Mn2P5O16 (P2/c) was studied in r2SCAN+U, where its mean Bader charge (Mn) equals 2.08 e, its mean Bader charge (P) equals 3.89 e and its mean Bader charge (O) equals -1.48 e. monoclinic C9H6BrClO (P21/c, No. 14) was studied in r2SCAN+rVV10, where its mean Bader charge (C) equals 0.11 e, its mean Bader charge (H) equals 0.10 e, its mean Bader charge (O) equals -1.19 e, its mean Bader charge (Br) equals -0.12 e and its mean Bader charge (Cl) equals -0.27 e. Within r2SCAN+rVV10, monoclinic C12H10Cl2Cu2N2 (P21/c, No. 14) is found to have a mean Bader charge (N) of -1.31 e, a mean Bader charge (H) of 0.08 e, a mean Bader charge (Cu) of 0.66 e, a mean Bader charge (C) of 0.16 e and a mean Bader charge (Cl) of -0.67 e. orthorhombic AgAu2In2 (Pmmn, No. 59) was studied in DFT (r2SCAN), where its mean Bader charge (Ag) equals 0.10 e, its mean Bader charge (Au) equals -0.74 e and its mean Bader charge (In) equals 0.69 e. Within r2SCAN+rVV10, C14H14Cl2HgN2O (P-1) is found to have a mean Bader charge (N) of -1.32 e, a mean Bader charge (H) of 0.08 e, a mean Bader charge (Hg) of 0.90 e, a mean Bader charge (C) of 0.22 e, a mean Bader charge (O) of -1.17 e and a mean Bader charge (Cl) of -0.59 e. Within r2SCAN+rVV10, orthorhombic AgBr5CaIn2 (Cmc21, No. 36) is found to have a mean Bader charge (Ag) of 0.45 e, a mean Bader charge (Ca) of 1.56 e, a mean Bader charge (In) of 0.74 e and a mean Bader charge (Br) of -0.70 e. Within DFT (r2SCAN), monoclinic Al3C3Mo2Nb4 (C2/c, No. 15) is found to have a mean Bader charge (Nb) of 1.09 e, a mean Bader charge (Mo) of 0.25 e, a mean Bader charge (Al) of 0.07 e and a mean Bader charge (C) of -1.70 e. Within DFT (r2SCAN), hexagonal CGaTaV (P63mc, No. 186) is found to have a mean Bader charge (Ta) of 1.29 e, a mean Bader charge (V) of 1.25 e, a mean Bader charge (Ga) of -0.64 e and a mean Bader charge (C) of -1.89 e. Within DFT (r2SCAN), monoclinic Eu2Li3N4Nb (C2/c, No. 15) is found to have a mean Bader charge (Li) of 0.86 e, a mean Bader charge (Eu) of 1.40 e, a mean Bader charge (Nb) of 2.13 e and a mean Bader charge (N) of -1.88 e. Within r2SCAN+U, Yb2V2O7 (Fd-3m) is found to have a mean Bader charge (Yb) of 2.15 e, a mean Bader charge (V) of 2.26 e and a mean Bader charge (O) of -1.26 e. Zr4Co3Cu (Pmm2) was studied in DFT (r2SCAN), where its mean Bader charge (Zr) equals 1.36 e, its mean Bader charge (Co) equals -1.40 e and its mean Bader charge (Cu) equals -1.23 e. tetragonal InNSc2Zr (P4/mmm, No. 123) was studied in DFT (r2SCAN), where its mean Bader charge (Sc) equals 1.45 e, its mean Bader charge (Zr) equals 1.25 e, its mean Bader charge (In) equals -2.07 e and its mean Bader charge (N) equals -2.09 e. Within DFT (r2SCAN), tetragonal As2RhRuSr (I-4m2, No. 119) is found to have a mean Bader charge (Sr) of 1.45 e, a mean Bader charge (Ru) of -0.17 e, a mean Bader charge (Rh) of -0.36 e and a mean Bader charge (As) of -0.46 e. cubic Na10Sn12Yb (I-43m, No. 217) was studied in DFT (r2SCAN), where its mean Bader charge (Na) equals 0.81 e, its mean Bader charge (Yb) equals 1.32 e and its mean Bader charge (Sn) equals -0.79 e. orthorhombic AgCsF4Rb2 (Cmcm, No. 63) was studied in DFT (r2SCAN), where its mean Bader charge (Cs) equals 0.90 e, its mean Bader charge (Rb) equals 0.88 e, its mean Bader charge (Ag) equals 0.69 e and its mean Bader charge (F) equals -0.84 e. trigonal Ge2K3O8Pa (P-3m1, No. 164) was studied in DFT (r2SCAN), where its mean Bader charge (K) equals 0.86 e, its mean Bader charge (Pa) equals 3.02 e, its mean Bader charge (Ge) equals 2.41 e and its mean Bader charge (O) equals -1.30 e.